Computed values

| Compound | Symmetry | System | Theory | Remark | Result | experiment |
|---|---|---|---|---|---|---|
| La2Sn5 | P2/m | - | HSE06 | - | density of electronic states g(E) within roughly 0.4 eV on either side of the Fermi level 0.389 states/eV per atom | - |
| Mg2Ir3Zn3 | Amm2 | neutral N at an interstitial site, 24-atom cell | PBEsol | - | density of electronic states g(E) within roughly 0.4 eV on either side of the Fermi level 0.518 states/eV per atom | - |
| Zr2Ni7(0 0 1) surface | C2/m | 6.0 Å film | HSE06 | - | density of electronic states g(E) within roughly 0.2 eV on either side of the Fermi level 0.701 states/eV per atom | - |
| Cd2Hg2ZnTe5 | I-4m2 | (100) surface, 4.5 Å film | r2SCAN+D3(BJ)-ATM | - | electron affinity (EA) 3.54 eV | - |
| Ca4N2BrI | R-3m | (11-20) surface, 3.7 Å film | r2SCAN+rVV10+SOC | - | ionization energy 3.31 eV | - |
| MgTi2Nb | P4/mmm | Zr at the Ti position, 1 in 16 | PET-MAD-S 1.6 (machine-learned potential) | doubtful: it relaxed to a cell whose proportions differ from the given one's by over 8% | substitutional energy 0.01 eV | - |
| Nb4MoNi | P4/mmm | - | PBEsol | - | elastic constant C33 275.6 GPa; elastic constant C44 50.55 GPa; VRH Poisson's ratio 0.378; longitudinal wave speed cL in a polycrystal 5.513 km s⁻¹; speed of sound (shear waves, polycrystal) 2.445 km s⁻¹; elastic-constant Debye temperature TD 326.1 K | - |
| MgNi2AsO6 | R3 | - | MS-PBEl | - | density of electronic states g(E) within roughly 0.4 eV on either side of the Fermi level 0.220 states/eV per atom; spin polarization P close to the Fermi level 99.99 %; largest atomic spin magnetic moment 1.454 μ_B | - |
| InAlN2 | Cm | B substituting for Al (site 2 of 3), 1 in 8 | HSE06 | - | computed largest Eg near the Fermi energy 2.304 eV; computed ε(lowest unoccupied) − ε(highest occupied) 2.304 eV | Al0.5In0.5N (alloy, wurtzite, P63mc): optical gap 2.56 eV (film, sputtered on sapphire, degenerate n-type 10^20-10^21 cm-3, Burstein-Moss shifted) |
| Ti2Mo2Ru(1 1 0) surface | I4/mmm | 8.7 Å film | r²SCAN | - | density of electronic states g(E) within roughly 0.2 eV on either side of the Fermi level 0.690 states/eV per atom | - |
| MgZnAl | P-62m | Cd at the Mg position, 11.1% Cd | r²SCAN | - | lattice parameter a 6.789 Å; c lattice constant 3.961 Å; average bond length at the dopant site (11 nearest neighbors) 2.983 Å; per-atom volume change ΔV/V0 0.409 % | - |
| ordered Zr0.5Ti0.5N(10-10) surface | P-3m1 | 9.0 Å film | HSE06 | - | work function 3.74 eV | - |